Simulation summary

With r2SCAN+DMFT at 600 K with a fixed double counting, paramagnetic, we obtain for Fe3Ga2 (space group R-3m) (double counting: fixed, kelvin: 600) a paramagnet's gap by DMFT of 0.0 eV and a paramagnet's largest lasting local moment along one axis by DMFT of 1.40 μB.
Calculations on MgIrO4 (space group P21/c) (double counting: following, kelvin: 600) with r2SCAN+DMFT at 600 K, paramagnetic yield a paramagnet's gap by DMFT of 0.0 eV and a paramagnet's largest lasting local moment along one axis by DMFT of 0.53 μB.
Calculations on MgMnGe (space group P4/nmm) (double counting: fixed, kelvin: 1000) with r2SCAN+DMFT at 1000 K with a fixed double counting, paramagnetic yield a paramagnet's gap by DMFT of 0.0 eV.
With r2SCAN+DMFT at 600 K with a fixed double counting, paramagnetic, we obtain for FeCoSi (space group Pnma) (double counting: fixed, kelvin: 600) a paramagnet's gap by DMFT of 0.0 eV, a paramagnet's largest lasting local moment along one axis by DMFT of 0.75 μB and a largest instantaneous local moment along one axis by DMFT of 1.84 μB.